Calculated properties

## orthorhombic Cu2ZnGeSTe3 in Aem2
HSE12 results
theoretical electronic band gap: 0.45 eV

## trigonal TiZr3SSe7 in P3m1, +2.4% (0001) biaxial strain
HSEsol results
theoretical electronic band gap: 0.83 eV

## tetragonal WRu8 intermetallic in I4/mmm, shear strain of +3% between the [001] and [110] directions
r²SCAN results
theoretical electronic band gap: 0.00 eV

## tetragonal strontium iron molybdenum oxide in P4/mmm, P4/mmm ordering, 67% unlike pairs
PBEsol+DMFT results
theoretical electronic band gap: 0.00 eV
expt.: Sr2FeMoO6 (double perovskite, P4/mmm): band gap = 0 eV (metallic, no gap)